Simulation summary

crystal, space group, case, theory, electronic DOS in a window of about ±0.4 eV centered on the Fermi energy [states/eV per atom]
RuPtO4, "Cmmm, orthorhombic", "substitutional nitrogen on the oxygen site (next to 1 Pt and 2 Ru), site fraction 1/16", PBE, 0.515